Task: estimate the SevenNet-l3i5 (machine-learned potential) result for SnPbGeTe3 (Cc).
Answer: bulk modulus K 30 GPa

Q: What does GGA-PBEsol give for Ba2HfSe4 (barium hafnium selenide) (I4/mmm)?
A: The bulk modulus K is 54 GPa.

Task: estimate the GGA-PBEsol result for BaSr2CdTe4 (Cmmm).
Answer: bulk modulus K 38 GPa

Task: estimate the SG4 result for CsCd4P2As (P4/mmm).
Answer: bulk modulus K 32 GPa

Task: estimate the GGA-PBEsol result for Al3NPAs (Imm2).
Answer: bulk modulus K 102 GPa

Task: estimate the GGA-PBEsol result for KTlO2 (P-3m1).
Answer: bulk modulus K 78 GPa

Task: estimate the PET-OMAD-S (machine-learned potential) result for LaPd2Sb (R-3m).
Answer: bulk modulus K 89 GPa

Q: What does PET-OMAD-S (machine-learned potential) give for Mg2Ge2As3P (C2)?
A: The bulk modulus K is 57 GPa.